First-principles data

When Mg2Y2LuIn (space group P-3m1) is calculated with PET-OMAD-S (machine-learned potential) (remark: without LO-TO splitting), the highest zone-center phonon is 230 cm⁻¹. We ran PBEsol on Ni1 Pt1 (space group R-3m) (on the lattice of CuNi) (remark: without LO-TO splitting) and found that its highest zone-center phonon is 372 cm⁻¹. We ran r2SCAN on Au2 Hg1 S3 Sn1 Te1 (space group Cm) (remark: without LO-TO splitting) and found that its highest zone-center phonon is 344 cm⁻¹. We ran PBEsol on zinc cyanamide (space group R-3m) (remark: without LO-TO splitting) and found that its highest zone-center phonon is 2073 cm⁻¹. We ran MACE-MPA-0 (machine-learned potential) on Al1 O6 Pb2 Ta1 (space group R-3) (remark: without LO-TO splitting) and found that its highest zone-center phonon is 765 cm⁻¹. When Be1 Hg3 S2 Se2 (space group Fmm2) is calculated with SevenNet-0+D3(BJ) (machine-learned potential) (remark: without LO-TO splitting), the highest zone-center phonon is 497 cm⁻¹. We ran CHGNet 0.3.0 (machine-learned potential) on Cu1 Mo1 Ni1 Ti3 (space group I4/mmm) (+2% biaxial strain in the (110) plane, other dimensions held) (remark: without LO-TO splitting) and found that its highest zone-center phonon is 177 cm⁻¹. We ran PBEsol on La3 Mg1 N1 (space group Pm-3m) (remark: without LO-TO splitting) and found that its highest zone-center phonon is 308 cm⁻¹. When Fe1 Hf2 Li1 O6 (space group R3) is calculated with Hartree-Fock (remark: without LO-TO splitting), the highest zone-center phonon is 765 cm⁻¹. When Ti2NbV2Fe (space group C2/m) is calculated with PET-OMat-S (machine-learned potential) (remark: without LO-TO splitting), the highest zone-center phonon is 377 cm⁻¹. When gamma-gallium selenide (space group R3m) (+1% uniaxial strain along [1-100]) is calculated with LDA (remark: without LO-TO splitting), the highest zone-center phonon is 311 cm⁻¹. In the lab, unstrained GaSe (γ, R3m) shows a highest zone-centre phonon of 307.4 cm⁻¹ (single crystal, 298 K, A1 mode, Raman scattering). We ran r2SCAN+D3(BJ) on TaMoS3Te (space group P3m1) (remark: without LO-TO splitting) and found that its highest zone-center phonon is 444 cm⁻¹.